{"compound": "barium zinc oxide BaZn2O3", "space_group": "Immm", "method": "MACE-MPA-0 (machine-learned potential)", "average volume per atom [A^3/atom]": 13.9}
{"compound": "LaMo2Si2C", "space_group": "P4/mmm", "method": "PBEsol", "elastic stiffness coefficient c33 [GPa]": 300.3, "elastic stiffness coefficient c44 [GPa]": 96.67, "direction-averaged ωp [eV]": 3.668, "ħω_p,ab [eV]": 3.818, "intraband plasma energy for polarisation parallel to the c axis [eV]": 3.347, "⟨ρλ⟩ (orientational average) [10⁻¹⁶ Ω m²]": 15.87}
{"compound": "barium gallium hydride BaGaH5", "space_group": "P21", "method": "GW (G0W0 from r2SCAN)", "theoretical smallest valence-to-conduction band gap at the same k-point [eV]": 5.413}
{"compound": "Mg3Y6Cu2Ni intermetallic", "space_group": "Cmmm", "system": "+1% biaxial strain in the (010) plane, other dimensions held", "method": "vdW-DF3-opt2", "electronic DOS in a window of about ±0.4 eV centered on the Fermi energy [states/eV per atom]": 0.865}
{"compound": "Pt2Co5NiGe4", "space_group": "Fmm2", "method": "HSE06", "remark": "doubtful: the cell isn't fully relaxed", "E_f [eV atom⁻¹]": -0.25}
{"compound": "Sr3AsBr3", "space_group": "Pm-3m", "method": "r²SCAN", "directionally averaged hole effective mass (harmonic mean) [mₑ]": 0.417}
{"compound": "In2ScGaN4", "space_group": "R3m", "method": "PET-OMAD-S+D3(BJ) (machine-learned potential)", "E_f [eV atom⁻¹]": -0.57}
{"compound": "TaWGeSi3", "space_group": "P4mm", "system": "+1.6% biaxial strain in the (100) plane", "method": "LDA", "electronic DOS in a window of about ±0.2 eV centered on the Fermi energy [states/eV per atom]": 0.249}